ordered Hf₀.₅Zr₀.₅S₂, sheet, biaxial in-plane strain ε = +3% by MACE-MPA-0+D3(BJ) (machine-learned potential) → ΔE vs. the undeformed cell 19.35 meV/atom, mean in-plane 2D stress (positive = tensile) 2.469 N/m
tetragonal YBiV₂O₈ [I-4m2], (110) biaxial strain, ε = +1.5% by CHGNet 0.3.0 (machine-learned potential) → ΔE vs. the undeformed cell 2.218 meV/atom, mean in-plane normal stress in the tension-positive convention 1.655 GPa
monoclinic SnO₂ [C2], (001) biaxial strain, ε = +2% by rigid-ion Morse (force field) → ΔE vs. the undeformed cell 3.472 meV/atom, mean in-plane normal stress in the tension-positive convention 0.882 GPa
trigonal InGaAl₄Sb₆ [P3m1], +1.6% biaxial (0001) strain at constant perpendicular cell length by DFT-PBE → ΔE vs. the undeformed cell 5.400 meV/atom, mean in-plane normal stress in the tension-positive convention 1.693 GPa
InSe, sheet, uniaxial strain of +1.6% in the sheet plane, transverse to the shortest primitive vector, no Poisson relaxation by DFT-PBE → ΔE vs. the undeformed cell 1.388 meV/atom, uniaxial stress (tension positive) 0.763 N/m
MoReS₂Te₂, sheet, uniaxial Δa/a_0 = +1.2%, with a the shortest lattice vector by PET-OMAD-S (machine-learned potential) → ΔE vs. the undeformed cell 1.108 meV/atom, uniaxial stress (tension positive) 0.971 N/m
orthorhombic Pb₃ZrTi₂O₉ [Pmm2], (001) biaxial strain, ε = -0.8% by DFT-PBE → ΔE vs. the undeformed cell 0.545 meV/atom, mean in-plane normal stress in the tension-positive convention -0.842 GPa
zinc-blende InAs, uniaxially strained by +1.5% along [111] by DFT (LDA) → ΔE vs. the undeformed cell 1.546 meV/atom, stress along the uniaxial loading direction (positive for tension) 1.354 GPa